* pyridine (C5H5N) on the clean (111) surface of palladium, molecularly adsorbed at 0.95 per nm²: r²SCAN+rVV10 shortest bond from adsorbate C to surface Pd 2.19 Å, shortest bond from adsorbate N to surface Pd 2.14 Å, largest Δr(C–C) upon adsorption 0.054 Å, largest adsorption-induced change in C-N bond length 0.044 Å